DFT results

Calculations on a dilute Ga solute in FeSi-type chromium monosilicide with DFT-r2SCAN (remark: it replaces Si) yield a dissolution energy at saturation of 0.45 eV and a solute-induced volume change of 4.5 Å³ per solute atom.
With DFT-r2SCAN, we obtain for a dilute Zn solute in Y4C5 (space group Pbam) (remark: it replaces C) a dissolution energy at saturation of 2.07 eV and a solute-induced volume change of 12.0 Å³ per solute atom.
With DFT-r2SCAN, we obtain for a dilute Y solute on Ni's site in Ni3N (space group P6322) a dissolution energy at saturation of 3.31 eV and a solute-induced volume change of 13.2 Å³ per solute atom.
Calculations on a dilute Sr solute in C49 titanium disilicide with DFT-r2SCAN (remark: it replaces Ti) yield a dissolution energy at saturation of 4.02 eV and a solute-induced volume change of 20.4 Å³ per solute atom.
Calculations on a dilute Y solute in luberoite (Pt5Se4) with DFT-r2SCAN (remark: it replaces Pt) yield a dissolution energy at saturation of 1.81 eV and a solute-induced volume change of 13.9 Å³ per solute atom.
With DFT-r2SCAN, we obtain for dilute Ta on the W site in ζ-Fe2N-type ditungsten carbide a dissolution energy at saturation of -0.15 eV and a solute-induced volume change of 1.7 Å³ per solute atom.
Calculations on a dilute Ga solute in Mn5Si3-type Zr5Si3 (space group P6_3/mcm) with DFT-r2SCAN (remark: it replaces Si) yield a dissolution energy at saturation of -0.04 eV and a solute-induced volume change of 2.7 Å³ per solute atom.
With DFT-r2SCAN, we obtain for dilute O on the B site in Cr2B (dichromium boride) (space group Fddd) a dissolution energy at saturation of 3.92 eV and a solute-induced volume change of 11.8 Å³ per solute atom.
With r2SCAN+rVV10, we obtain for a dilute Ru solute in Sb4Te3 (space group R-3m) (remark: it replaces Sb) a dissolution energy at saturation of 1.21 eV and a solute-induced volume change of -21.0 Å³ per solute atom.
With DFT-r2SCAN, we obtain for a dilute P solute in IrLaSi (space group P2_13) (remark: it replaces Si) a dissolution energy at saturation of 0.46 eV and a solute-induced volume change of -4.7 Å³ per solute atom.
With DFT-r2SCAN, we obtain for a dilute V solute in L12-ordered IrMn3 (remark: it replaces Mn) a dissolution energy at saturation of 0.28 eV, a solute-induced volume change of 0.7 Å³ per solute atom and a solute magnetic moment of -2.2 μ_B.
Calculations on a dilute Cu solute in V3CP (space group Cmcm) with DFT-r2SCAN (remark: it replaces P) yield a dissolution energy at saturation of 0.04 eV and a solute-induced volume change of 1.2 Å³ per solute atom.
With DFT-r2SCAN, we obtain for a dilute Sb solute in C40 tantalum disilicide (remark: it replaces Si) a dissolution energy at saturation of 1.71 eV and a solute-induced volume change of 9.2 Å³ per solute atom.
With DFT-r2SCAN, we obtain for a dilute La solute in Hf3Al3N (space group Fd-3m) (remark: it replaces Hf) a dissolution energy at saturation of 2.27 eV and a solute-induced volume change of 13.1 Å³ per solute atom.
Calculations on a dilute Ga solute in hexagonal Sb2Te with r2SCAN+rVV10 (remark: it replaces Sb) yield a dissolution energy at saturation of 0.35 eV and a solute-induced volume change of -14.0 Å³ per solute atom.
Calculations on a dilute Mn solute in δ-SnAu (space group P6_3/mmc) with DFT-r2SCAN (remark: it replaces Sn) yield a dissolution energy at saturation of 0.45 eV, a solute-induced volume change of -8.2 Å³ per solute atom and a solute magnetic moment of 4.4 μ_B.
With DFT-r2SCAN, we obtain for a dilute Mn solute in BiNiZr (space group F-43m) (remark: it replaces Bi) a dissolution energy at saturation of -0.92 eV, a solute-induced volume change of -7.3 Å³ per solute atom and a solute magnetic moment of 1.4 μ_B.
With DFT-r2SCAN, we obtain for a dilute Ta solute in MnP-type nickel germanide (remark: it replaces Ni) a dissolution energy at saturation of 1.87 eV and a solute-induced volume change of 11.1 Å³ per solute atom.
With DFT-r2SCAN, we obtain for a dilute S solute in Al3Zr3C5 (space group P6_3/mmc) (remark: it replaces C) a dissolution energy at saturation of 1.36 eV and a solute-induced volume change of 10.1 Å³ per solute atom.
With DFT-r2SCAN, we obtain for a dilute Ba solute in A15 Nb3Al (space group Pm-3n) (remark: it replaces Al) a dissolution energy at saturation of 3.19 eV and a solute-induced volume change of 12.8 Å³ per solute atom.
Calculations on a dilute Al solute in diyttrium carbide electride (space group R-3m) with r2SCAN+rVV10 (remark: it replaces Y) yield a dissolution energy at saturation of 1.55 eV and a solute-induced volume change of -11.8 Å³ per solute atom.
With DFT-r2SCAN, we obtain for a dilute In solute in Al9Co2Sr (space group P6/mmm) (remark: it replaces Al) a dissolution energy at saturation of 0.36 eV and a solute-induced volume change of 4.9 Å³ per solute atom.
With DFT-r2SCAN, we obtain for a dilute S solute in Nb3B4 (space group Immm) (remark: it replaces B) a dissolution energy at saturation of 4.07 eV and a solute-induced volume change of 5.8 Å³ per solute atom.
With DFT-r2SCAN, we obtain for a dilute Cu solute in LaRu2As2 (space group I4/mmm) (remark: it replaces Ru) a dissolution energy at saturation of 1.06 eV and a solute-induced volume change of -1.3 Å³ per solute atom.
Calculations on a dilute Sb solute in GaCaN (space group P4/nmm) with DFT-r2SCAN (remark: it replaces Ga) yield a dissolution energy at saturation of 1.89 eV and a solute-induced volume change of 5.4 Å³ per solute atom.
With DFT-r2SCAN, we obtain for a dilute P solute in LaAsS (space group Pnma) (remark: it replaces As) a dissolution energy at saturation of 0.19 eV and a solute-induced volume change of -2.2 Å³ per solute atom.
With DFT-r2SCAN, we obtain for a dilute Al solute in Co2Mo3N (space group P4_132) (remark: it replaces Co) a dissolution energy at saturation of 1.04 eV and a solute-induced volume change of 1.9 Å³ per solute atom.
With DFT-r2SCAN, we obtain for a dilute Sn solute in IrRu3O8 (space group Immm) (remark: it replaces Ru) a dissolution energy at saturation of 0.67 eV and a solute-induced volume change of 5.8 Å³ per solute atom.
Calculations on a dilute Cu solute in L10 PdMn (space group P4/mmm) with DFT-r2SCAN (remark: it replaces Mn) yield a dissolution energy at saturation of -0.34 eV, a solute-induced volume change of -3.1 Å³ per solute atom and a solute magnetic moment of 0.1 μ_B.
Calculations on a dilute Si solute in Zn2Ca (space group P6_3/mmc) with DFT-r2SCAN (remark: it replaces Zn) yield a dissolution energy at saturation of 0.45 eV and a solute-induced volume change of -3.5 Å³ per solute atom.
Calculations on a dilute Mg solute in Cu4Y3Ge4 (space group Immm) with DFT-r2SCAN (remark: it replaces Cu) yield a dissolution energy at saturation of 0.29 eV and a solute-induced volume change of 8.5 Å³ per solute atom.
Calculations on a dilute Sn solute in rocksalt yttrium arsenide (space group Fm-3m) with DFT-r2SCAN (remark: it replaces As) yield a dissolution energy at saturation of 0.98 eV, a solute-induced volume change of 9.5 Å³ per solute atom and a maximum binding energy between the solute and a neighbouring vacancy of 0.12 eV.